First-principles data

When orthorhombic F8K3W (space group Cmc21, orthorhombic) is calculated with r2SCAN+U shifted to the HSE06 gap, the refractive index n along [100] at λ = 589 nm is 1.54, the refractive index at 589 nm for light polarized along b is 1.54 and the refractive index along the c axis at 589 nm is 1.55.

When monoclinic C6H6N2O2S (space group P21/c, monoclinic) is calculated with r2SCAN+rVV10 shifted to the HSE06 gap, the refractive index at 589 nm for light polarized along b is 1.72, the n(589 nm, E ⊥ ab) is 1.85 and the refractive index n along [100] at λ = 589 nm is 1.93.